Calculated properties

| compound | symmetry | case | method | density of states within about 0.4 eV of the Fermi level [states/eV per atom] |
|---|---|---|---|---|
| La₆Ge₂AsTe₃ | P-1 | neutral La vacancy (next to 1 As, 2 Ge and 3 Te), 36-atom supercell | HSE12s | 0.217 |